DFT results

solution-phase reaction H2O + Si(SiH3)(OSiH3)3 → Si(OH)(OSiH3)3 + SiH4 (solvent: water), in pure water, 1 M undissociated molecules, continuum solvation only | LC-ωPBE-D3(BJ)/SMD//B3LYP-D4 (remark: checked against only a few measurements) | Gibbs energy of reaction at 25 °C -110.3 kJ/mol
solution-phase reaction H2O + Si(OH)2(CH2Cl)(OSiH3) → SiH3(OH) + Si(OH)3(CH2Cl) (solvent: water), in pure water, 1 M undissociated molecules, continuum solvation only | DLPNO-CCSD(T)/CBS//B3LYP-D4 plus ωB97M-V/SMD solvation (remark: checked against only a few measurements) | Gibbs energy of reaction at 25 °C 9.9 kJ/mol